{"formula": "PbLaO2F", "sg": "P21/m", "xc": "hybrid DFT (HSE06)", "cell volume per atom [A^3/atom]": 20.1}